formula & space group & system & functional & remark & result \\
\hline
monoclinic ZrO$_2$ & - & Ca–vacancy complex (Ca$_{Zr}$–V$_{O}$), charge -2, on the O site with 3 Zr at 2.05 to 2.16 Å, atom: O with 2 Zr at 1.96 to 2.07 Å and 1 Ca at 2.20 Å, 2.2 Å from the defect & PBEsol ΔSCF on r2SCAN geometries & such values missed their lab check & O 1s XPS chemical shift vs. the equivalent site in the defect-free crystal -0.74 eV; O 1s binding energy minus its site-averaged value in the defect-free lattice -0.96 eV \\
metathesis reaction TiH$_2$Cl$_2$ + SiH$_4$ → TiH$_3$Cl + SiH$_3$Cl in the gas phase & - & - & collision-limit rate theory on r2SCAN-D4//ωB97X-D3(BJ) & not checked against measurements; no saddle was found, and the real rate may be far lower; the pair may lose H2 instead; one step's saddle wasn't found in DFT & log10 rate constant (upper bound, cm3 molecule-1 s-1, 100 °C, high-P limit) -27.3; log10 rate constant (upper bound, cm3 molecule-1 s-1, 200 °C, high-P limit) -23.3; log10 rate constant (upper bound, cm3 molecule-1 s-1, 300 °C, high-P limit) -20.8; log10 rate constant (upper bound, cm3 molecule-1 s-1, 400 °C, high-P limit) -18.9 \\
TiAl & P4/mmm & L10 structure, in uniaxial strain normal to (100), lateral lattice held & DFT (r2SCAN) & run without spin, though a magnetic state lies lower at the highest stress; past the first instability in r2SCAN & d(Ti–Ti) (most elongated Ti–Ti bond, tensile strain ε = 21%) 3.120 Å; d(Ti–Ti) (most elongated Ti–Ti bond, tensile strain ε = 24%) 3.166 Å; d(Ti–Ti) (most elongated Ti–Ti bond, tensile strain ε = 27%) 3.213 Å; d(Ti–Ti) (most elongated Ti–Ti bond, tensile strain ε = 30%) 3.260 Å; d(Ti–Ti) (most elongated Ti–Ti bond, tensile strain ε = 33%) 3.307 Å \\
two-step (AB) thermal ALD of Mo on single-crystal Mo(321), A = MoCl$_4$, B = H$_2$ & - & doses: 10 Pa for 2 s then 100 Pa for 10 s, with 5 s purges & a mean-field microkinetic model on rev-vdW-DF2 (worse than guessing on published processes) & this model missed its lab check; depends on steps whose barriers are unknown; every site acts as a step edge in the model; no growth of Mo, with solid MoCl2 favoured; that may be false, as this functional puts deposition too far uphill & net Mo deposition per ALD cycle at 100 °C 0.00 atoms/nm² \\
F-terminated α-Al$_2$O$_3$(0001) (10.2 F/nm²) & - & ligand transfer F* + AlCl(CH3)2 → CH3* + AlFCl(CH3), which hands CH3 to a top Al atom (originally bonded to 2 O and 2 F; already with 1 CH3 in place of as many F), simulation cell with a 1.37 nm² cross-section parallel to the surface & rev-vdW-DF2//r2SCAN+rVV10 & not checked against measurements; the ligand ends on another atom; the starting surface has a lower form & reaction energy from the separated reactants to the separated products -0.27 eV; product desorption energy -0.14 eV \\
4H-SiC & - & Mg–Sc complex (Mg$_{Si}$–Sc$_{Si}$), 4H polytype, charge -1, Cs symmetry, local vibrational mode: the 3rd highest of 3, mostly of atoms other than the defect's Mg, in a phonon gap & RPBE at r2SCAN's lattice & its lab check passed, but had no case like this; the ground state's spin is unsure & mode frequency (harmonic) 663 1/cm \\
HfO$_2$ (amorphous, 6.7 surface OH per nm²) & - & Ru atom (in a molecule with no bond to the surface; bonded to 10 C) of intact adsorbed Ru(EtCp)2, adsorbate coverage of 0.84 per nm² & HSE06 ΔSCF on r2SCAN+rVV10 geometries & not checked against measurements; one small patch, and a learned potential made the glass; less sure for a transition metal in a compound & core-level Ru 3d5/2 binding-energy shift (relative to Ru bonded to 10 C in gaseous Ru(EtCp)2) -0.57 eV \\
2H-WSe$_2$ (P63/mmc) with a substitutional Te_Se density of 6.7×10²⁰ cm⁻³ (2.08% of the Se sublattice) & - & bulk layered host at its undoped r2SCAN+rVV10 lattice constants, regularly spaced neutral dopants, without spin-orbit effects & r2SCAN on r2SCAN+rVV10 geometries & not checked against measurements & conduction band velocity normalized to the undoped band's at the level one electron per dopant would reach (corrected for the dopant array's band folding) 1; unfolded conduction band (CB) weight at the Fermi level for an electron density equal to the dopant density 98 %; proportion of conduction-band wavefunction weight on Te sites at E$_F$ assuming one electron per dopant 1.1 %; conduction-band character from the original atom on the dopant site before substitution, at the one-electron-per-dopant Fermi level 0.5 % \\
Os & No. 194 & Ta replacing Os at the I$_2$ fault, (0001) plane, & RPBE on r2SCAN geometries & not checked against measurements & E$_{seg}$ at the site nearest the fault plane, negative for binding -0.295 eV \\
α-cristobalite SiO$_2$(101) surface with 4.9 single silanol groups/nm² & - & reaction O-Zr(NMe2)3* + H2S → O-Zr(NMe2)2(SH)* + HNMe2 (co-reactant's ligand exchange; following O-H* + Zr(NMe2)4 → O-Zr(NMe2)3* + HNMe2; the grafted Zr is bonded to one O and one OH of the surface), calculated in a cell of 1.63 square nanometers & transition-state theory on r2SCAN+rVV10 & this method missed its lab check on barriers; the products lie above the transition state; the starting surface has a lower form & log10(k/s⁻¹) from the adsorbed state at 400 °C 10.9 \\
amorphous-phase LaAlO$_3$ & - & one H2O molecule, at the minimum-energy site of one simulation cell, centre 2.28 Å from the closest atom of the guest-free glass, closest contact H···O = 1.51 Å & r2SCAN on r2SCAN+rVV10 geometries & not checked against measurements; a learned potential made the glass; for the intact gas, which may also react with the glass; a structure isn't fully relaxed & solution energy (relative to the free gas, negative if bound) -0.96 eV \\
Zr & No. 194 & Be$_{i}$ diffusion & DFT (r2SCAN) & this method missed its lab check & height of the highest saddle point above the substitutional configuration of the diffusing atom 1.30 eV \\
gaseous SnH(OH)3 & - & name: hydridotrihydroxotin & G0W0@ωB97X-D3(BJ)//ωB97X-D3(BJ) & not checked against measurements & BE of occupied level 8 (levels counted from the highest, degeneracies grouped) 30.6 eV \\
dimerized Si$_{0.5}$Ge$_{0.5}$(100)-(2×1) with all dimer atoms singly capped by hydrogen & - & etch step (*Ge)(*Si)Ge(OH)2 + H2O(g) → (*Si)Ge(OH)3 + *GeH (H2O breaking the Ge-Ge back bond; once the site has reacted with 1 H2O), Ge site (starting bonds O 1.79, O 1.80, Si 2.40, Ge 2.44 Å) whose 2.44 Å bond is broken, cell area 1.22 nm² & r2SCAN+rVV10 & this method missed its lab check on barriers; one random arrangement of the alloy & E$_a$ (from the adsorbed state) 1.65 eV; transition-state energy relative to the separated reactants 1.13 eV; reverse activation energy 0.90 eV \\
P63mc phase of GaN incorporating 1.2×10²¹ Hf atoms per cm³ in place of 2.78% of its Ga atoms & - & periodic dopants in the neutral charge state, lattice vectors of the r2SCAN-relaxed undoped host, spin-orbit effects omitted & TASK on r2SCAN geometries & not checked against measurements & ε$_F$ − ε$_c$ for the undoped host with a jellium background at matched electron concentration 1.334 eV \\
SiO2 on Si3N4 & - & Si atom (bonded to 4 N at 1.64 to 1.84 Å; 1.6 Å from the defect's centre; 3.9 Å into the amorphous Si3N4 from the interface) at an N dangling bond (backed by two Si) (charge -1; 4.4 Å into the amorphous Si3N4 from the interface) in a stack & PBEsol ΔSCF on HSE06 geometries & atoms' shifts narrowly missed their lab check; one small model of the interface; the frozen core made Si's shifts 12% too large in test molecules & core-level shift (CLS) of Si 2p from its mean binding energy inside the pristine (defect-free) amorphous Si$_3$N$_4$ -0.91 eV; Si 2p initial-state shift with respect to the average binding energy in the interior of the amorphous Si$_3$N$_4$ without the defect -0.94 eV; total minus initial-state Si 2p BE shift, both measured from the mean line inside the amorphous Si$_3$N$_4$ with the defect absent 0.03 eV \\